Crystal; Space group; System; Functional; Remark; Result
the gas-phase ion-pair formation e⁻ + Mn(OH) → Mn⁺ + OH⁻ + e⁻; -; -; PBE0-D3(BJ)//ωB97X-D3(BJ); not checked against measurements; thermochemical onset at 0 K 8.99 eV
reaction HfF(OH)3(g) + e⁻ → HfF(OH)2⁺(g) + OH⁻(g) + e⁻; -; -; ωB97M-V//ωB97X-D3(BJ); not checked against measurements; thermochemical onset at 0 K 10.88 eV
additional strontium atom in the amorphous InGaZnO4 matrix; -; midgap Fermi level; PBEsol on r2SCAN geometries; "not checked against measurements; a learned potential made the glass"; preferred charge state 2 e
Ru(C2H5)Cl3(a) → Ru(C2H4)Cl3(a) + H(a) on the Ru(0001) facet; -; -; rev-vdW-DF2; -; "transition-state C–H bond length for the bond being broken 1.58 Å; ν‡ (magnitude of the imaginary frequency, fixed slab) 916 1/cm; net adsorbate charge at the transition state from Bader analysis -1.15 e; ΔE_ZPE‡ for the forward reaction -0.19 eV"
H at an interstitial site in amorphous In-Ga-Zn oxide (In:Ga:Zn = 4:2:3 at. ratio); -; averaged over sites, EF = CBM, ½H2 reference; HISS; "a learned potential made the glass; not checked against measurements; some of its traps are shallow in r2SCAN, and may ionise in a larger cell"; ΔEf (charge -1) 0.48 eV
TaN; P-6m2; WC-type structure, in shear on (10-11) along [-12-10], other stresses relaxed; DFT (r2SCAN); -; "smallest tantalum–nitrogen separation at maximum stress between atoms that were neighbours at zero strain 2.12 Å; max. Ta-N interatomic distance at max. stress (zero-strain neighbor list) 2.53 Å"
a single Au adatom on Ir(111); -; -; transition-state theory on RPBE with r2SCAN+rVV10's prefactor; the same calculation in r2SCAN+rVV10 missed its lab check on barriers; "hopping rate per path in the easiest direction at 25 °C 6.2e+09 s⁻¹; hopping rate per path in the easiest direction at 100 °C 1.8e+10 s⁻¹; hopping rate per path in the easiest direction at 250 °C 6.1e+10 s⁻¹"
beta-Ga2O3; C2/m; O vacancy next to the Ga vacancy, charge 0, spin 1/2, on the Ga site with 4 O at a mean 1.84 Å and the O site with 3 Ga at a mean 1.91 Å, about Cs symmetry, nucleus: Ga with 4 O at 1.81 to 1.89 Å, 3.29 Å from the atom with the most spin, mean of 2 alike; hybrid DFT (HSE06); -; "e²qQ/h for ⁶⁹Ga 18.0 MHz; asymmetry parameter η 0.50; spin density integrated over the atom's Voronoi cell -0.001 electrons"
SiO2 on Si(001) under 1.5% biaxial tension; -; mean line of the regular Si atoms inside the amorphous SiO2 in a stack; PBEsol ΔSCF on HSE06 geometries; "one small model of the interface; the frozen core made Si's shifts 12% too large in test molecules; includes this model's interface dipole"; Si 2p CLS vs. mean BE inside the Si 3.92 eV
gas-phase reaction SiCl3N(C(CH3)(NCH(CH3)2))(CH(CH3)2) → CH3CH(CH3)NC(CH3)NC(CH3)CH3 + SiHCl3; -; -; ωB97M(2)//PBE0-D3(BJ); the same calculation in ωB97M-V missed its lab check on main-group barriers; transition-state enthalpy relative to reactants at 298 K, one step 228.0 kJ/mol
amorphous GaZnO_x (Ga/Zn = 1/2); -; Zn atom (bonded to 4 O at 1.90 to 2.15 Å), pristine, quenched model 2; LAK on r2SCAN geometries; "such values missed their lab check; a learned potential made the glass"; ⁶⁷Zn NQCC (C_Q) 28.0 MHz
the gas-phase dissociative ionization e⁻ + InMe2(NC4H8) → InMe(NC4H8) + CH3⁺ + 2 e⁻; -; ligand: pyrrolidino; ωB97M-V//ωB97X-D3(BJ); not checked against measurements; thermochemical onset at 0 K 12.52 eV
a-Si3N4 surface at coverages of 4.3 nm⁻² for NH2 and 4.3 nm⁻² for NH; -; etch step (*N)3Si(NH2) + HF(g) → (*N)3SiF + NH3(g) (HF replacing NH2), initial coordination shell of the reacting Si: 4 N at 1.72, 1.75, 1.77 and 1.77 Å, scissile bond 1.72 Å, supercell area 1.16 nm²; r2SCAN+rVV10; "its edge-sharing tetrahedra may be unusually reactive; one patch of a glass that a learned potential made; one site of one small amorphous model; the surface is metastable, as it has a lower form"; final-state length of the newly formed Si–F bond 1.61 Å
the aqueous cleavage of the Si-O bond of SiH(SiH3)2-OH (a cluster model of silicon) by HF; -; 3 further explicit waters, etchant at 1 mol/L, associative path; PBE0-D3(BJ)/SMD//B3LYP-D4; "this method missed its lab check; in ωB97M-V/SMD it lies below a neighboring minimum, so is no barrier from that side"; "relative Gibbs free energy of TS1 (Si-F bond forming and 2 H transfers, 25 °C, separated reactants set to zero) 58.1 kJ/mol; ΔG(separated reactants → TS2) for Si–O bond cleavage with 2 transfers of H at 25 °C 58.7 kJ/mol"
LaF3(0001); -; reaction La(CH3)3* → La vacancy + La(CH3)3(g) at a top La atom (originally bonded to 9 F), 1.33 nm² cell; HSE06-D3(BJ)//r2SCAN+rVV10; not checked against measurements; E_des(etch product) 4.98 eV
gas-phase reaction AlH3(N(CH3)3) → AlH3 + N(CH3)3; -; -; rev-vdW-DF2//PBE0-D3(BJ); the same calculation in ωB97M-V missed its lab check; reaction enthalpy at 298 K 124.7 kJ/mol
O–W pair (neutral atoms, isolated); -; most stable electronic state found within the spin-unrestricted approach; scalar-relativistic ωB97M-V; unlike r2SCAN's; "net number of unpaired electrons at 1 Å 2; net number of unpaired electrons at 1.1 Å 2; net number of unpaired electrons at 1.2 Å 2; net number of unpaired electrons at 1.3 Å 2; net number of unpaired electrons at 1.4 Å 2; net number of unpaired electrons at 1.5 Å 2"
an isolated pair of neutral S and I atoms; -; lowest electronic state found, relative to the separate atoms; scalar-relativistic r2SCAN; not checked against measurements; "pair potential V(r) at r = 0.25 Å 8869.8 eV; pair potential V(r) at r = 0.3 Å 5920.0 eV; pair potential V(r) at r = 0.35 Å 4027.2 eV; pair potential V(r) at r = 0.4 Å 2825.9 eV; pair potential V(r) at r = 0.45 Å 2054.0 eV; pair potential V(r) at r = 0.5 Å 1539.9 eV"
sapphire (Al2O3); -; interstitial O next to a C-for-Al substitution, charge +1, atom: C with 4 O at 1.38 to 1.42 Å, part of the defect; r2SCAN ΔSCF; such values missed their lab check; initial-state term of ΔEB(C 1s) (reference: C on the Al site, defect charge +1) 0.04 eV
scission of surface-bound CH3C into surface-bound CH3 and a carbon adatom on Co(0001); -; -; rev-vdW-DF2; this method missed its lab check; barrier height from the adsorbed reactant to the transition state 1.74 eV
cleavage of the Ga–N bond by HBr in water for the GaCl2(H2O)-NH2 cluster model of GaN; -; 3 extra explicit H2O, [preassociated etchant] = 1 M, via initial coordination of the entering group to the metal; PBE0-D3(BJ)/SMD//B3LYP-D4; "this method missed its lab check; the change with temperature is unreliable; the metal has fewer neighbors than in many solids, so may react far more easily than its film; the metal may hold too few waters; ωB97M-V's barriers on metals are below measured ones"; common logarithm of the transition-state theory (TST) rate per bond per second with 1 molar pre-associated etchant at 80 °C 5.0
gaseous butylamine (BuNH2); -; "C atom (bonded to 2 H and 2 C; C-C 1.52 Å), molecule in vacuo"; RPBE ΔSCF on r2SCAN+rVV10 geometries; -; "C 1s ionization potential (IP, relative to vacuum, aligned to one experimental line) 290.53 eV; C 1s BE shift from C with 4 bonded H neighbors in CH4 vapor -0.31 eV"
the gas-phase dissociation InOF → InF + O; -; -; ωB97M-V//ωB97X-D3(BJ); not checked against measurements; bond dissociation energy at 0 K 1.88 eV
bare monoclinic ZrO2(-111); -; "etch step *Zr + *OH + HCl(g) → *Zr-Cl + H2O(g) (HCl turning OH into H2O; once the site has reacted with 1 HCl), 1.33 nm² cell"; HSE06-D3(BJ)//r2SCAN+rVV10; not checked against measurements; "adsorption energy before reaction (negative if bound) -0.50 eV; reaction energy with products still adsorbed, relative to the separated reactants -1.01 eV"
Mo_1 on W(110); -; prior to any reaction with the substrate; DFT (PBEsol); the same calculation in r2SCAN+rVV10 missed its lab check; adatom adsorption energy vs. free atom, sign chosen so that positive means bound 6.21 eV
interstitial H near the interface of nitrided SiO2 on 4H-SiC(11-20); -; 1.5 Å into the 4H-SiC from interface 2, bonded to 1 N at charge +1, bonded to 2 Si at charge -1; hybrid DFT (HSE06); "one site in one model; a metastable level; this method missed its lab check; includes rebonding"; "fixed-geometry 0 → +1 level above the valence-band edge of 4H-SiC 0.46 eV; reorganization energy in the final charge state, q = 0 → +1 1.63 eV; ΔQ = (Σ mi ΔR_i²)^½ between charge states +1 and 0 6.9 amu^½ Å"
gas-phase dissociative ionization e⁻ + Mo(NtBu)Me → Mo(NtBu) + CH3⁺ + 2 e⁻; -; -; r2SCAN-D4//ωB97X-D3(BJ); "not checked against measurements; a ground state's spin is unsure"; thermochemical onset at 0 K 13.28 eV
heavily Al-doped 4H-SiC (P6_3mc) with 2.08% substitution on the Si sublattice (1.0×10²¹ cm⁻³); -; charge-neutral periodic doping, hexagonal site bonded to 4 carbon atoms, cell fixed to the undoped r2SCAN lattice, dopant site symmetry 3m, no spin-orbit interaction; HSE06 on r2SCAN geometries; "this method missed its lab check; another form is close in energy, and other methods may prefer it"; "hole Drude effective mass 1.05 mₑ; unscreened free-carrier plasma energy 1.15 eV"
aqueous complex formation ([Ni(H2O)6]^2+ + H2NSO3^- = [Ni(H2NSO3)(H2O)5]^+ + H2O); -; ligand, in any protonation state: sulfamate; PBE0-D3(BJ)/SMD//B3LYP-D4 with 12 explicit outer waters; "the same calculation in ωB97M-V/SMD missed its lab check; the method's mean absolute error on like measurements is 2.2 log units"; log K for binding at 25 °C 3.7
substitutional hydrogen on an oxygen site, H_O, in amorphous indium gallium zinc oxide (In:Ga:Zn = 1:4:1); -; per-site values, averaged; DFT (r2SCAN); "a learned potential made the glass; not checked against measurements"; "minimum barrier for a single hop converting M–H to hydroxyl, q = +1 1.29 eV; smallest activation energy for an elementary H jump between metal cations, charge state +1 1.99 eV"
gaseous Ni(Me-amd); -; name: (N,N'-dimethylacetamidinato)nickel; ωB97M-V//ωB97X-D3(BJ); "not checked against measurements; spin-contaminated; lacks the spin-orbit correction"; adiabatic EA (anion rearranges during geometry optimization) 0.44 eV
CHCHC(O)CHCC adsorbate on Rh(211); -; -; RPBE//rev-vdW-DF2; the same calculation in rev-vdW-DF2 missed its lab check; ΔE_form with CH4, H2O and H2 gases as the energy reference 8.99 eV